According to r²SCAN+rVV10, the reaction La-O + HF → La-F + H-O of one molecule with one La-O bond in amorphous La2Hf2O7 (at one 2.55 Å bond picked as typical, with the attacked La bonded to 8 O, and the leaving O to 1 Hf and 3 La at angles of 90°, 102° and 103° to the bond, in the product) (remark: a learned potential made the glass; other bonds change too; the molecule falls apart with no barrier; the attacked bond doesn't fully break) has a Bader effective charge of the La being attacked of 2.15 e, a net atomic charge of the leaving O from Bader analysis of -1.38 e, a Bader charge on the F atom of the molecule of -0.80 e and a transferred-H Bader charge of 0.66 e.
According to HSE06 ΔSCF, an N atom (bonded to 3 Si at 1.66 to 1.76 Å; 5.3 Å from the defect's centre; 5.4 Å into the amorphous Si3N4 from the interface at the metal face (0001) of Al0.25Ga0.75N) at an N vacancy (charge -1; 3.7 Å into the amorphous Si3N4 from the interface at the N face (000-1) of Al0.25Ga0.75N) in a stack of Si$_{3}$N$_{4}$/Al$_{0.25}$Ga$_{0.75}$N (polar faces) (remark: atoms' shifts narrowly missed their lab check; one small model of the interface) has a XPS binding-energy shift of N 1s from the same atom's defect-free value of -0.10 eV.
According to rev-vdW-DF2, the reaction Ni(iPr-amd)* + H* → Ni* + HiPr-amd* on Ni/Si-terminated NiSi(010) (axes b < a < c) (HiPr-amd: N,N'-diisopropylacetamidine, iPr-amd: N,N'-diisopropylacetamidinate) (remark: this method missed its lab check) has an activation barrier with respect to the separately adsorbed reactants of 1.42 eV.
At the optB88-vdW//rev-vdW-DF2 level, the reaction SiH$_{3}$Cl* → SiH$_{2}$Cl* + H* on Si-terminated CoSi$_{2}$(111) precovered with 1.3 iPr-amd per nm² (1.49 nm² cell, iPr-amd: N,N'-diisopropylacetamidinate) (remark: the same calculation in rev-vdW-DF2 missed its lab check on clean surfaces' barriers; any barrier to entering the layer is left out; DFT didn't follow the whole path) shows a saddle-point energy with respect to the gaseous reactant of 0.25 eV.
At the r²SCAN+rVV10 level, the etch step (*CH2)SiF3 + HF(g) + NH3(g) → *CH3 + NH3(g) + SiF4(g) (HF breaking the last Si-C back bond, with NH3 as the proton's relay) on α-cristobalite SiO$_{2}$(101) slab terminated by 4.9 single Si–OH groups per nm² of surface (in-plane cell area of 1.63 nm²) shows a product C-H bond length (new bond) of 1.09 Å.
At the ωB97M-V//ωB97X-D3(BJ) level, the gas-phase proton-transfer reaction Ru(OH)$_{2}$Cl$_{2}$ + H$_{2}$O → Ru(OH)$_{3}$Cl + HCl shows a κ$_{Eck}$ at 100 °C for the highest-lying TS of 1, a κ$_{Eck}$ at 200 °C for the highest-lying TS of 1, a κ$_{Eck}$ at 300 °C for the highest-lying TS of 1 and a κ$_{Eck}$ at 400 °C for the highest-lying TS of 1.
According to r²SCAN+rVV10, the reaction N-W(NtBu)2(NMe2)* + NH3 + NH3 → N-W(NtBu)2(NH2)* + HNMe2 + NH3 (co-reactant's ligand exchange; following N-H* + W(NtBu)2(NMe2)2 → N-W(NtBu)2(NMe2)* + HNMe2; the grafted W is bonded to one NH of the surface) on β-Si$_{3}$N$_{4}$(0001) surface with 6.0 NH$_{2}$/nm² and 6.0 NH/nm² (simulation cell of area 1.50 nm²) (remark: charges from the smooth valence density) has a Bader charge Q$_{B}$ (reacting W, TS) of 2.48 e.
At the RPBE//rev-vdW-DF2 level, WF$_{6}$(ads) → WF$_{5}$(ads) + F(ads) on tetragonal WSi$_{2}$(112) (Si termination, F precoverage 14.5 nm⁻²) (A = 1.24 nm²) (remark: the surface itself rearranges; the layer rearranges into a lower form than its reference; the barrier may be too high, as the path starts above the reactants' lowest state; counts from the reactant's rearranged layer; the top may be too high, as its layer is in a higher form than the reactant's; may include a further rebuilding of the surface; no saddle, and the path may rise further; the reactant is unbound in this method, so this means little) shows an energy barrier of the proposed pathway from the adsorbed reactant of 1.12 eV.
According to r²SCAN, Ir on Al's site in Ga7AlAs8 [F-43m] (an ordered alloy) (remark: the spin is unsure) has a N$_{unpaired}$ (q = +2) of 0.0, a N$_{unpaired}$ (q = -2) of 2 and a m$_{loc}$(Ir), q = -2, PAW-sphere projection of 0.86 μ_B.
According to transition-state theory with Eckart tunneling on ωB97M-V//ωB97X-D3(BJ), the gas-phase insertion SiF4 + GeH2 → GeH2FSiF3 (remark: this method missed its lab check on rates; may be far slower at low pressure) has a log10 k at 100 °C (high-pressure limit, k in cm³ molecule⁻¹ s⁻¹) of -19.5, a log10 k at 200 °C (high-pressure limit, k in cm³ molecule⁻¹ s⁻¹) of -18.1, a log10 k at 300 °C (high-pressure limit, k in cm³ molecule⁻¹ s⁻¹) of -17.2 and a log10 k at 400 °C (high-pressure limit, k in cm³ molecule⁻¹ s⁻¹) of -16.5.
At the r²SCAN level, a Ga atom (bonded to 5 O; 3.74 Å from the defect) at an O vacancy (charge 0; the missing O was bonded to 3 In and 1 Ga; nearest metals Ga at 1.8 Å, In at 2.0 Å, In at 2.0 Å, In at 2.8 Å and In at 3.6 Å) in In-Ga-O in the amorphous phase (In:Ga at. ratio 1:2) (remark: such values missed their lab check; a learned potential made the glass) shows a C_Q(⁷¹Ga) of 18.8 MHz and an asymmetry parameter of the nuclear quadrupole interaction of 0.44.
According to HSE06 on r²SCAN geometries, a Ga atom (bonded to 5 O at 1.87 to 2.07 Å) in In-Ga-O in the amorphous phase (In:Ga at. ratio 3:1) (undefected host, quenched structure no. 5) (remark: such values missed their lab check; a learned potential made the glass) has a C_Q(⁷¹Ga) of -25.6 MHz.